Q: What does r2SCAN-D4//ωB97X-D3(BJ) give for the gas-phase dissociation BH(NHMe)2 → BH(NHMe) + NHMe (remark: not checked against measurements)?
A: The bond dissociation energy at 0 K is 4.89 eV.